| Formula | Space group | Method | Formation energy [eV per atom] |
|---|---|---|---|
| FeNi5 | Cmmm | HSE | -0.18 |